DFT results

HSE06 on r2SCAN geometries gives Zn2SnO4 (P4122) doped with 3.1×10^21 cm^-3 W on Sn sites (25% substitution) (periodic array of neutral dopants, at the undoped r2SCAN lattice, no spin-orbit coupling) (remark: not checked against measurements) a calculated first moment of the majority-spin W d-derived in-gap band, measured from the VBM of 2.82 eV, a calculated low-energy edge of the majority-spin tungsten d level in the forbidden gap, referenced to the valence band top of 2.66 eV, a calculated maximum energy of the majority-spin W d-derived gap states above the VBM of 2.97 eV, a filling fraction of the majority-spin W d state in the bandgap of 100 % and a W contribution to the W d level within the band gap, majority-spin channel of 74 %.